DFT results

| crystal | space group | method | formation energy per atom [eV/atom] | experimental value |
|---|---|---|---|---|
| Ge₃₂PSe₃₁ | Pm-3m, cubic | r2SCAN | -0.12 | - |
| sodium orthosilicate (Na₄SiO₄) | P-1, triclinic | r2SCANh | -2.29 | formation enthalpy = -503.5 kcal/mol (298 K) |
| Tb₃Dy₂Se₆ | C2/m, monoclinic | r2SCAN+rVV10 | -2.18 | - |
| Ag₄In | I4/m, tetragonal | r2SCAN | -0.04 | - |
| BaCaMg₂P₂F₂ | P4/nmm, tetragonal | r2SCAN | -2.25 | - |
| Rb3In2Sb3 | Cmcm | r2SCAN+rVV10 | -0.50 | - |
| Hf₄₄TiB₉₀ | Cmmm, orthorhombic | r2SCAN | -1.07 | - |
| Sc₂Ti₃O₉ | C2/m, monoclinic | r2SCAN+rVV10 | -3.34 | - |
| ZrPdSi | Pnma, orthorhombic | r2SCAN | -1.04 | - |
| weberite-type Ba₂U₂O₇ | - | r2SCAN | -3.55 | Ba2U2O7 (phase not stated): formation enthalpy = -3740 kJ/mol (298.15 K, solution calorimetry) |
| Ti₂AlB₆ | P6/mmm, hexagonal | r2SCAN | -0.72 | - |
| Heusler Co₂VAl | - | r2SCAN | -0.44 | - |
| Sr₁₇Cu₁₈ZnP₁₈ | C2, monoclinic | HSE06 | -0.87 | - |
| mercury indium sulfide (HgIn₂S₄) | Fd-3m, cubic | r2SCAN+rVV10 | -0.65 | - |
| Cs8Sm7YGe8Se32 | P1 | HSEsol | -1.34 | - |
| Ca₂(O₂)F₂ | C2/m, monoclinic | r2SCAN | -3.20 | - |